| crystal | space group | system | method | on-site force constant of Ce (in any direction) [eV/Å²] |
|---|---|---|---|---|
| C | Fd-3m | Ce on C's site, neutral | r²SCAN | 33.7 |
| MgO | Fm-3m | Ce on Mg's site, charge +2 | HSE06 | 28.5 |